First-principles data

At the vdW-DF3-opt2 level, tetragonal Nb₈Ni₃Pt in I4mm, tetragonal shows a density of states within about 0.4 eV of the Fermi level of 0.885 states/eV per atom and an energy of mixing from Nb2Pt and Nb2Ni in the P4/nmm structure of -1.203 meV/atom.